Calculated properties

- rhombohedral calcium silver selenide (CaAgSe2) (R-3m): r2SCAN meta-GGA calculated least direct gap 0.64 eV
- cubic Ca2SiO4 (Fd-3m): a fit to the RPA's screening (on r2SCAN's bands) inverse range of the screening 1.45 Å⁻¹
- triclinic Cs4NaPbNS3 (P-1): r2SCAN meta-GGA (remark: the magnetic order is undecided) largest atomic moment 0.09 μB, magnetisation 0.00 T, size of the spin polarisation at Fermi level 15 %
- orthorhombic Ca2OSe (Cmcm): r2SCAN meta-GGA net moment 0.00 μB/atom
- RbKAuBi (Pnma): HSE06 hybrid DFT calculated band gap 1.56 eV
- tetragonal Ba-Nb-Ni compound BaNb2Ni (P4/nmm): r2SCAN meta-GGA net moment 0.10 μB/atom
- monoclinic molybdenum oxide (Mo4O11) (Pc): r2SCAN+U density 4.09 g/cm³
- Sr3SnOS4 (I-43m): r2SCAN meta-GGA density 3.84 g/cm³, energy above competing phases 56 meV/atom, cohesive energy 4.58 eV/atom
- RuPd3P5 (Cc): r2SCAN+rVV10 volume 15.6 Å³/atom
- tetragonal strontium copper oxide (SrCuO) (P4/nmm): r2SCAN meta-GGA energy of formation -1.82 eV/atom
- cubic cobalt germanide (Co7Ge) (Pm-3): r2SCAN meta-GGA energy of formation 0.11 eV/atom
- ZrMn2Ir3 (P-3m1), (20-21) surface: r2SCAN meta-GGA surface energy 2.10 J/m2
- orthorhombic cadmium scandium oxide (Cd2Sc2O5) (Amm2): r2SCAN meta-GGA density 5.58 g/cm³, energy above competing phases 36 meV/atom, cohesive energy 5.38 eV/atom
- MnNiAs (P4/nmm): r2SCAN meta-GGA density 7.48 g/cm³, energy above competing phases 10 meV/atom, cohesive energy 3.99 eV/atom, states at Fermi level 0.51 per eV per atom
- W4Si3 (I-43d): r2SCAN meta-GGA volume 15.0 Å³/atom
- V3In2Sn5 (C2/m): r2SCAN meta-GGA density 6.75 g/cm³, energy above competing phases 69 meV/atom, cohesive energy 3.53 eV/atom, states at Fermi level 0.46 per eV per atom
- monoclinic hafnium zirconium tin oxide (HfZrSnO6) (P21/c): r2SCAN+rVV10 density 7.65 g/cm³, energy above competing phases 35 meV/atom, cohesive energy 6.86 eV/atom
- monoclinic Rh(BF4)F2 (P21/m): r2SCAN meta-GGA volume 13.7 Å³/atom
- W2Te3 (C2/m): r2SCAN+rVV10 volume 26.0 Å³/atom
- hexagonal Tc3CN (P63mc): r2SCAN meta-GGA bulk modulus 372 GPa
- triclinic calcium nickel molybdenum oxide (CaNiMoO6) (P-1): r2SCAN+U volume 12.5 Å³/atom
- monoclinic gallium zirconium oxide (GaZrO4) (P21/c): r2SCAN meta-GGA net moment 0.00 μB/atom
- monoclinic Cs4Cu5ZnHf2F24 (C2/m): a learned potential, on a structure that the potential relaxed and DFT didn't volume by a learned potential, on a structure that it relaxed and DFT didn't 16.60 Å³ per atom, formation energy by a learned potential, on a structure that it relaxed and DFT didn't -2.835 eV per atom, energy above rivals by a learned potential, on a structure that it relaxed and DFT didn't 8 meV per atom
- Mn2ZnC (P4/nmm): r2SCAN meta-GGA volume 11.6 Å³/atom